| Compound | Symmetry | Functional | Calculated band gap [eV] | measured |
|---|---|---|---|---|
| RbSb | P21/c | HSE06 | 1.20 | RbSb (P212121): band gap 0.88 eV |